First-principles data

According to r²SCAN, Zr3Ge (I-4, No. 82) has a mean Bader basin volume (Zr) of 19.7 Å³ and a mean Bader basin volume (Ge) of 25.7 Å³.
According to r²SCAN, Cu2ZnAl (P4/mmm, No. 123) has a mean Bader basin volume (Cu) of 15.2 Å³, a mean Bader basin volume (Zn) of 12.3 Å³ and a mean Bader basin volume (Al) of 7.9 Å³.
According to r²SCAN, MgIr3Ga2 (P4/mmm, No. 123) has a mean Bader basin volume (Mg) of 4.8 Å³, a mean Bader basin volume (Ir) of 20.1 Å³ and a mean Bader basin volume (Ga) of 9.7 Å³.
At the r2SCAN+rVV10 level, RaSn2O2(OH)2 (P21/m) shows a mean Bader basin volume (Ra) of 29.1 Å³, a mean Bader basin volume (Sn) of 25.5 Å³, a mean Bader basin volume (O) of 16.5 Å³ and a mean Bader basin volume (H) of 2.6 Å³.
According to r²SCAN, Rh8Pd (I4/mmm) has a mean Bader basin volume (Rh) of 13.8 Å³ and a mean Bader basin volume (Pd) of 14.1 Å³.
At the r²SCAN level, Sr2CeZnS5 (Cmc21) shows a mean Bader basin volume (Sr) of 19.0 Å³, a mean Bader basin volume (Ce) of 18.1 Å³, a mean Bader basin volume (Zn) of 13.0 Å³ and a mean Bader basin volume (S) of 29.8 Å³.
At the r²SCAN level, CaEu(CN2)Br2 (Cm, No. 8) shows a mean Bader basin volume (Ca) of 13.7 Å³, a mean Bader basin volume (Eu) of 20.1 Å³, a mean Bader basin volume (C) of 6.3 Å³, a mean Bader basin volume (N) of 17.8 Å³ and a mean Bader basin volume (Br) of 36.4 Å³.
According to r2SCAN+rVV10, RbTlZrBr6 (P-31c) has a mean Bader basin volume (Rb) of 29.2 Å³, a mean Bader basin volume (Tl) of 33.9 Å³, a mean Bader basin volume (Zr) of 12.7 Å³ and a mean Bader basin volume (Br) of 41.3 Å³.
At the r²SCAN level, CaMgAuGa (Amm2, No. 38) shows a mean Bader basin volume (Ca) of 14.8 Å³, a mean Bader basin volume (Mg) of 8.6 Å³, a mean Bader basin volume (Au) of 36.3 Å³ and a mean Bader basin volume (Ga) of 26.3 Å³.
At the r²SCAN level, ScHfRh4Si2 (Amm2, No. 38) shows a mean Bader basin volume (Sc) of 10.0 Å³, a mean Bader basin volume (Hf) of 12.6 Å³, a mean Bader basin volume (Rh) of 18.5 Å³ and a mean Bader basin volume (Si) of 11.9 Å³.
According to r²SCAN, FePd6Ga (P4/mmm) has a mean Bader basin volume (Fe) of 10.8 Å³, a mean Bader basin volume (Pd) of 15.6 Å³ and a mean Bader basin volume (Ga) of 12.0 Å³.
At the r2SCAN+rVV10 level, Li6CaI8 (Fm-3m, No. 225) shows a mean Bader basin volume (Li) of 4.3 Å³, a mean Bader basin volume (Ca) of 13.9 Å³ and a mean Bader basin volume (I) of 49.8 Å³.
At the r²SCAN level, LiCu2Sn (P63/mmc, No. 194) shows a mean Bader basin volume (Li) of 3.4 Å³, a mean Bader basin volume (Cu) of 16.2 Å³ and a mean Bader basin volume (Sn) of 24.1 Å³.
At the r²SCAN level, W2Fe3Ir4 (C2/m, No. 12) shows a mean Bader basin volume (W) of 13.3 Å³, a mean Bader basin volume (Fe) of 10.2 Å³ and a mean Bader basin volume (Ir) of 16.9 Å³.
At the r2SCAN+rVV10 level, K2BaSrCl6 (P21/c, No. 14) shows a mean Bader basin volume (K) of 22.4 Å³, a mean Bader basin volume (Ba) of 27.3 Å³, a mean Bader basin volume (Sr) of 18.6 Å³ and a mean Bader basin volume (Cl) of 39.0 Å³.
According to r2SCAN+rVV10, C2H18CdN2O12S2 (P-1, No. 2) has a mean Bader basin volume (N) of 12.8 Å³, a mean Bader basin volume (H) of 2.8 Å³, a mean Bader basin volume (Cd) of 14.7 Å³, a mean Bader basin volume (C) of 7.9 Å³, a mean Bader basin volume (S) of 3.6 Å³ and a mean Bader basin volume (O) of 16.9 Å³.
According to r²SCAN, Ta (P-421m) has a mean Bader basin volume (Ta) of 18.4 Å³.
At the r²SCAN level, GdAu2Si2 (I4/mmm, No. 139) shows a mean Bader basin volume (Gd) of 17.7 Å³, a mean Bader basin volume (Au) of 21.7 Å³ and a mean Bader basin volume (Si) of 15.8 Å³.
According to r²SCAN, HfTiNbPt (P4mm, No. 99) has a mean Bader basin volume (Hf) of 14.8 Å³, a mean Bader basin volume (Ti) of 11.3 Å³, a mean Bader basin volume (Nb) of 20.5 Å³ and a mean Bader basin volume (Pt) of 23.8 Å³.
According to r²SCAN, MgZn4Bi (F-43m, No. 216) has a mean Bader basin volume (Mg) of 7.3 Å³, a mean Bader basin volume (Zn) of 18.3 Å³ and a mean Bader basin volume (Bi) of 29.3 Å³.
At the r²SCAN level, La2YZnO (P4/mmm, No. 123) shows a mean Bader basin volume (La) of 26.2 Å³, a mean Bader basin volume (Y) of 20.8 Å³, a mean Bader basin volume (Zn) of 34.2 Å³ and a mean Bader basin volume (O) of 12.3 Å³.
According to r²SCAN, Cu5ZnAl2 (I41/amd, No. 141) has a mean Bader basin volume (Cu) of 14.3 Å³, a mean Bader basin volume (Zn) of 12.2 Å³ and a mean Bader basin volume (Al) of 7.6 Å³.
At the r²SCAN level, YAc3O6 (R-3, No. 148) shows a mean Bader basin volume (Y) of 12.9 Å³, a mean Bader basin volume (Ac) of 23.6 Å³ and a mean Bader basin volume (O) of 17.8 Å³.
At the r2SCAN+U level, MnO(SO4) (Pnma) shows a mean Bader basin volume (Mn) of 6.7 Å³, a mean Bader basin volume (S) of 3.4 Å³ and a mean Bader basin volume (O) of 13.2 Å³.
According to r2SCAN+rVV10, AgTa4S8 (Pm, No. 6) has a mean Bader basin volume (Ag) of 21.7 Å³, a mean Bader basin volume (Ta) of 12.7 Å³ and a mean Bader basin volume (S) of 22.7 Å³.
At the r2SCAN+rVV10 level, Sr2P (Cmce, No. 64) shows a mean Bader basin volume (Sr) of 39.5 Å³ and a mean Bader basin volume (P) of 48.4 Å³.
According to r²SCAN, Mg2Sb (I4/mmm, No. 139) has a mean Bader basin volume (Mg) of 9.5 Å³ and a mean Bader basin volume (Sb) of 51.2 Å³.
According to r2SCAN+rVV10, Li2PaSn3Se6 (C2/m, No. 12) has a mean Bader basin volume (Li) of 4.3 Å³, a mean Bader basin volume (Pa) of 21.5 Å³, a mean Bader basin volume (Sn) of 23.3 Å³ and a mean Bader basin volume (Se) of 34.4 Å³.
At the r2SCAN+rVV10 level, C11H11NOS2 (P-1, No. 2) shows a mean Bader basin volume (C) of 9.8 Å³, a mean Bader basin volume (H) of 6.0 Å³, a mean Bader basin volume (O) of 13.9 Å³, a mean Bader basin volume (N) of 12.3 Å³ and a mean Bader basin volume (S) of 26.4 Å³.
At the r²SCAN level, ZrMoO5 (C2/c, No. 15) shows a mean Bader basin volume (Zr) of 10.4 Å³, a mean Bader basin volume (Mo) of 11.3 Å³ and a mean Bader basin volume (O) of 18.5 Å³.
According to r²SCAN, K2SeO4 (Pnma) has a mean Bader basin volume (K) of 19.5 Å³, a mean Bader basin volume (Se) of 8.2 Å³ and a mean Bader basin volume (O) of 17.8 Å³.
According to r2SCAN+rVV10, Sr2MnInSe5 (Cmc21, No. 36) has a mean Bader basin volume (Sr) of 19.5 Å³, a mean Bader basin volume (Mn) of 12.7 Å³, a mean Bader basin volume (In) of 19.4 Å³ and a mean Bader basin volume (Se) of 33.5 Å³.